DFT results

Au3 Ge4 La2 Sc1 [P-4m2] | r2SCAN | V/N 22 Å³/atom